Computed values

1. KGaO$_2$ (space group Pna2$_1$): r²SCAN net moment 0.00 μB per atom
2. Sc$_5$O$_7$ (space group C2/m): r²SCAN volume 10.9 Å³ per atom
3. NH$_4$AlGeO$_4$ (space group Pna2$_1$): r2SCAN, averaged at 300 K, over all directions mean hole mass 7.25 mₑ
4. Ti$_4$Be$_2$C$_5$ (space group P$\bar{3}$m1): r²SCAN phonon-limited resistivity at 300 K along the best direction in r2SCAN 10.42 μΩ cm, ratio of the highest to the lowest resistivity by direction in r2SCAN 1.79, phonon-limited resistivity at 77 K by Ziman's formula in r2SCAN 0.40 μΩ cm, rise of the phonon-limited resistivity with temperature at 300 K 0.565 % per K, Drude lifetime of the electrons at 300 K in r2SCAN 28.0 fs, plasma energy in r2SCAN 3.78 eV
5. AgCd3 (space group Fm-3m): r²SCAN energy of formation 0.01 eV per atom [experimental value: AgCd3 (P63/mmc): formation enthalpy -20 kJ/mol, or -0.052 eV/atom (298 K)]
6. NdCrGeO$_5$ (space group Pbam): r²SCAN shear modulus 87 GPa, Young's modulus 225 GPa
7. (114) TiCuAl$_4$ surface (space group I4/mmm): GGA-PBEsol surface energy 1.35 J/m²
8. BeCdGe$_2$As$_4$ (space group I$\bar{4}$): HSE net moment 0.00 μB per atom